The V_O-Ba_Hf complex in baddeleyite-type HfO2 (defect charge -1, S = 1/2, O position (3 × Hf, d_avg = 2.08 Å), ~C1 point symmetry) was studied in DD-PBE0 on HSE06 geometries, where its net spin on all the Ba atoms equals 0.17 electrons, its net spin on all the Hf atoms equals 0.53 electrons and its net spin on all the O atoms equals 0.30 electrons.